r2SCAN predicts that YAsO₃ [P2₁/m] (remark: elastically unstable) has a C44 of -27.9 GPa, a C55 of 66.5 GPa, a C66 of 34.3 GPa, a C15 of 3.6 GPa, a C25 of 5.2 GPa and a C35 of 16.8 GPa.
r2SCAN predicts that Ca₄Mg₃Ag [P4/mmm] (remark: metallic, and in good metals electrons carry most of the heat) has a bulk-to-shear modulus ratio of 1.98, a P-wave velocity V_P of 4.50 km s⁻¹, a transverse sound velocity of 2.47 km s⁻¹, an average elastic wave velocity v_m of 2.75 km s⁻¹, a Θ_D of 265 K and a minimum lattice contribution to the thermal conductivity of 0.55 W/mK.
r2SCAN gives In8IrO8 [Fm-3m] a DOS at E_F of 0.45 per eV per atom.
r2SCAN gives La₂O₂(CN₂) [P6₃/mmc] a shortest C–N bond length of 1.23 Å and a shortest La–O bond length of 2.40 Å.